Simulation summary

Ti4W8Au3 (space group I4/mmm) by r2SCAN, quasi-harmonic to first order => r2SCAN-calculated average linear thermal expansivity at room temperature 6.8 ppm/K, mean linear CTE (300–1000 K, r2SCAN) 7.1 ppm/K, thermodynamic Gruneisen parameter γth at room temperature from the r2SCAN meta-GGA 1.84, αV BT (300 K, r²SCAN) 4.50 MPa/K
ferric molybdate (space group P21/c) by r2SCAN+U => magnetization M 0.00 Bohr magnetons per atom